Task: estimate the PBE0-D4//rev-vdW-DF2 result for solid Re(C10H8N)(CO)3 (C10H8N has SMILES C1=C[N-]C(=C2C=CC=C2)C=C1) (molecular crystal, space group P21/c, 4 formula units per primitive cell) (remark: the same calculation in rev-vdW-DF2 missed its lab check on differences between like compounds).
Answer: sublimation energy excluding zero-point and thermal contributions 117.8 kJ mol⁻¹, Δ_subH at 298 K 112.0 kJ mol⁻¹ and D4 London dispersion contribution to the sublimation energy (no vibrations) 114.2 kJ mol⁻¹